Calculated properties

transition-state theory on ωB97M(2)//PBE0-D3(BJ) with Lindemann falloff predicts that the gas-phase reaction Al(CH2CHCH2)(N(CH3)2)2 → Al(CH2CHCH)(N(CH3)2) + HN(CH3)2 (remark: the same calculation in ωB97M-V missed its lab check on main-group rates; the saddle lies below the separated products) has a log10 of the rate constant in s⁻¹ (300 °C, in 100 Pa of N2) of -1.9.
rev-vdW-DF2 predicts that an ordered monolayer of the alkyne C6H10 (R-C≡CH → RCC* + ½ H2, R = butyl) on adsorbate-free Mo(110) surface (4.09 × 10¹⁴ molecules/cm², 2 per cell) (remark: this kind of calculation missed its lab check; such changes were mostly too negative) has a change in work function on coating of -0.88 eV.
vdW-DF2 gives SiH(NMe2)3 adsorbed on TiN(111), with a full layer of NH in the places of the next N (molecular adsorption, coverage 1.08 nm⁻²) (remark: not checked against measurements; an idealized termination) an adsorption energy (negative if bound) of -0.63 eV.
PBEsol ΔSCF on r2SCAN+rVV10 geometries gives an O atom (in C5MoO5; bonded to C; one of 5 alike) of reacted Mo(CO)6 (split into C5MoO5 (on Ni and Si) and CO (on Ni)) on clean (010) face of orthorhombic NiSi (Pnma, shortest axis b) (0.89 nm⁻² coverage) (remark: not checked against measurements; the thin slab distorts; the surface is metastable, as it has a lower form; other products may be lower; a charge-transfer final state, so the main line may lie higher) a core-level O 1s binding-energy shift (relative to O bonded to C in gaseous hexacarbonylmolybdenum, after adding the adsorbate-free surface's work function) of -2.27 eV.
hybrid DFT (HSE06) gives monoclinic (P21/c) ZrO2 with La on 12.5% of the cation sites and compensating vacancies on 3.12% of the O sites, with the dopants clustered on neighbouring sites (stress-free, Zr28La4O62 cell) (remark: not checked against measurements; a more distorted form of the stress-free monoclinic phase is lower) a mean optical permittivity of 4.41.
PBE0-D3(BJ)//ωB97X-D3(BJ) predicts that the gas-phase ion-pair formation e⁻ + ZnMe(OH) → ZnMe⁺ + OH⁻ + e⁻ (remark: not checked against measurements) has a thermochemical threshold energy at 0 K of 9.93 eV.
PBE0-D3(BJ)//ωB97X-D3(BJ) predicts that the gas-phase reaction e + MnI → I⁺ + Mn + 2e (remark: not checked against measurements; includes a large, rough spin-orbit shift) has a thermochemical threshold energy at 0 K of 12.88 eV.
r2SCAN with semicore states gives an O atom (bonded to 1 In, 1 Ga and 1 Zn at 1.79 to 2.13 Å) in amorphous 1:1:2 indium-gallium-zinc oxide (undefected host, quenched structure no. 2) (remark: such values missed their lab check; a learned potential made the glass) a quadrupole coupling C_Q of ¹⁷O of 5.65 MHz.
r2SCAN+rVV10 gives an unsaturated bond on a Si atom bonded to three C atoms, close to the interface of SiO₂ on the polar faces of 4H-SiC, model 2 (0.7 Å into the 4H-SiC from interface 1, the Si face, (0001), of 4H-SiC against SiO2, total charge 0, reaction: Si• + H2 → Si-H + H) (remark: one path at one site in one model; the same calculation in HSE06 missed its lab check) a forward barrier of 0.57 eV.
unimolecular rate theory on ωB97M(2)//PBE0-D3(BJ) predicts that gaseous CH3N(CH3)CH2C(CH3)O (10 Pa in N₂ diluent (100 Pa)) (remark: the same calculation in ωB97M-V missed its lab check on main-group rates; faster routes may be missing) has a log10 of an upper bound on the total one-step unimolecular decomposition rate in s⁻¹ (100 °C) of -23.0, a log10 of an upper bound on the total one-step unimolecular decomposition rate in s⁻¹ (200 °C) of -13.8, a log10 of an upper bound on the total one-step unimolecular decomposition rate in s⁻¹ (300 °C) of -7.8, a log10 of an upper bound on the total one-step unimolecular decomposition rate in s⁻¹ (400 °C) of -3.6 and a temperature at which an upper bound on the total one-step unimolecular decomposition rate reaches 0.01 s⁻¹ of 450 °C.
ωB97M-V//r2SCAN+rVV10 gives EtOH adsorbed on fluorinated β-Ga2O3(010), with 2.9 terminal F and 8.7 bridging F per nm² (molecular adsorption, coverage 0.73 nm⁻²) (remark: not checked against measurements; the surface is metastable, as it has a lower form) an adsorption energy (negative if bound) of -1.88 eV.
PBE0-D3(BJ)/SMD//B3LYP-D4 gives F⁻-mediated splitting of SiH₂(OH)-GeH₃ (SiGe model cluster) at its Si–Ge bond under aqueous conditions (associative pathway, 3 additional explicit waters, etchant concentration 1 mol/L) (remark: this method missed its lab check; no saddle was found, so a constrained structure stands in for it) a Gibbs energy of the first transition state relative to the separated reactants (Si-F forms, 25 °C) of 47.6 kJ/mol.
PBEsol (partly with r2SCAN force constants) + T-matrix and Boltzmann transport predicts that Na substituting for Mg in B1 magnesium monoxide (1×10²⁰ cm⁻³ of defects in the -1 charge state, neglecting phonon-carrier scattering) (remark: the same calculation in r2SCAN missed its lab check on dopants that give free carriers; the defect's scattering is probably a little low) has a lattice thermal conductivity at 300 K (free paths limited by boundaries to 20 nm) of 18.7 W/(m K), a lattice thermal conductivity at 300 K (free paths limited by boundaries to 100 nm) of 30.8 W/(m K) and a lattice thermal conductivity at 300 K (free paths limited by boundaries to 1000 nm) of 41.8 W/(m K).
DD-PBE0 on HSE06 geometries predicts that a defect pair of Ge substituting for Si and interstitial F in alpha-quartz silicon(IV) oxide [P3₂21, trigonal] (charge 0, spin 1/2, about C1 symmetry, nucleus: O with 1 Si at 1.67 Å and 1 Ge at 1.97 Å, with the most spin) (remark: HSE06, which gave the structure, may spread the hole too far) has an isotropic ¹⁷O hyperfine coupling a of -62.0 MHz, an axial ¹⁷O hyperfine coupling b (A∥ = a + 2b) of -126 MHz, a quadrupole coupling eQVzz/h of ¹⁷O of -12.0 MHz and a net spin on the atom (in its Voronoi cell) of 0.781 electrons.
r2SCAN+rVV10 predicts that the reaction Ga(CH3)2* + F* + CH4(g) → Ga(CH3)3* + HF(g) at a top Ga atom (originally bonded to 3 N and 3 F) on GaN(0001), with three F for every four top Ga atoms (lateral cell area of 1.40 nm²) (remark: not checked against measurements; a state may be metastable; the polar slab has an unscreened field) has a reaction energy of the ligand's uptake of 1.86 eV.
PBEsol on HSE06 geometries predicts that a defect pair of substitutional N and substitutional Pt in diamond cubic elemental silicon (charge 0, spin 1/2, about C1 symmetry, nucleus: Pt with 3 Si at 2.33 to 2.37 Å and 1 N at 2.48 Å, part of the defect and with the most spin) (remark: transition-metal guests' couplings missed their lab check; this charge is never the stable one; much of the isotropic part may be the PAW potential's error; the orbital term is left out, and may be large) has an isotropic ¹⁹⁵Pt hyperfine coupling a of -73 MHz.
r2SCAN+rVV10 gives Hf₀.₅Zr₀.₅O₂:(In,Ta) in the polar Pca2₁ phase, on 12.5% and 12.5% of cation sites respectively (zero external stress, one Hf₁₂Zr₁₂In₄Ta₄O₆₄ SQS supercell, one domain, index 1 for the long axis and 3 for the polar axis, pointing along P relative to fluorite) (remark: not checked against measurements) an elastic constant C44 of 89 GPa, an elastic constant C55 of 85 GPa and an elastic constant C66 of 125 GPa.
rev-vdW-DF2 gives Ni_Mo in MoSi₂(112) (tetragonal, Si-terminated, site depth 5.0 Å) (remark: this method missed its lab check on pure metals) a substitution energy (Ni taken from ferromagnetic solid Ni, Mo returned to solid Mo) of 1.83 eV.
B2GP-PLYP-D3(BJ)//ωB97X-D3(BJ) gives gaseous CoI(CO)3 (name: tricarbonyliodocobalt) (remark: not checked against measurements; a ground state's spin is unsure) a vertical ionization energy of 8.44 eV and an adiabatic ionization energy of 8.66 eV.
ωB97M-V//ωB97X-D3(BJ) gives the gas-phase dissociation Te(iPr)F⁻ → Te(iPr)⁻ + F (remark: not checked against measurements) a dissociation energy at 0 K of 2.84 eV.
transition-state theory on optB88-vdW//r2SCAN+rVV10 (no better than guessing on published processes) predicts that the initial uptake of (benzene)(1,3-cyclohexadiene)ruthenium after the inhibitor aniline (100 Pa; a full layer wherever it stays) on pristine Ru(0001) compared to a-SiO₂ with a surface OH density of 4.1 per nm² (precursor gas at 10 Pa) (remark: r2SCAN+rVV10 missed its lab check on sticking probabilities; first steps on ideal surfaces, not a film's selectivity; one patch of a glass that a learned potential made; the limits are for a further step that takes 1 s or no time; the slab has a lower form; this approach missed its lab check on selectivity; uptake on Ru(0001) is rough; uptake on SiO2 may be too low) has a lower limit of log10 of the uptake rate on Ru(0001) over that on SiO2 (150 °C) of -2.6, a lower limit of log10 of the uptake rate on Ru(0001) over that on SiO2 (250 °C) of -2.5, a lower limit of log10 of the uptake rate on Ru(0001) over that on SiO2 (350 °C) of -2.2, a upper limit of log10 of the uptake rate on Ru(0001) over that on SiO2 (150 °C) of -1.6, a upper limit of log10 of the uptake rate on Ru(0001) over that on SiO2 (250 °C) of 1.4 and a upper limit of log10 of the uptake rate on Ru(0001) over that on SiO2 (350 °C) of 3.4.
r2SCAN+rVV10 predicts that a supported Rh_5 cluster on a single layer of MoSe₂ (most favorable lying-down configuration) (remark: the flat form isn't level) has a shortest Rh-Rh distance within the cluster of 2.47 Å, a shortest distance to a surface Se atom of 2.29 Å, a net Bader charge on the cluster of 0.11 e, a net Hirshfeld spin moment on the cluster of 2.8 μB and an adhesion energy against the free cluster frozen in this shape (positive if bound) of 6.27 eV.
r2SCAN+rVV10 gives NH₃ on am-InGaZnO₄ with a surface OH concentration of 6.9×10¹⁴ cm⁻² (molecular adsorption, coverage 0.86 nm⁻²) (remark: one small patch, and a learned potential made the glass; the surface is metastable, as it has a lower form) a net Bader charge on the adsorbate of 0.11 e and a vacuum level shift on adsorption of -0.51 eV.
a collision-limit estimate on CCSD(T)//PBE0-D3(BJ) predicts that the gas-phase reaction TiF → Ti + F (remark: not checked against measurements; a ground state's spin is unsure) has a log10 of an upper bound on the high-pressure rate constant in s⁻¹ (200 °C) of -45.3, a log10 of an upper bound on the high-pressure rate constant in s⁻¹ (300 °C) of -34.7 and a log10 of an upper bound on the high-pressure rate constant in s⁻¹ (400 °C) of -27.3.